DFT results

F5KZr in Immm, ε_biax = -0.5% in the (001) plane by PBEsol → lowest zone-centre optic mode frequency (negative when imaginary) 34.78 cm-1, average high-frequency dielectric constant 1.944, n_avg (long-wavelength limit, mean over directions) 1.394